Calculated properties

AuPbAg2Cl6 [P-1] by r2SCAN+rVV10 → Au-site μ_spin magnitude (incl. SOC) 0.40 μ_B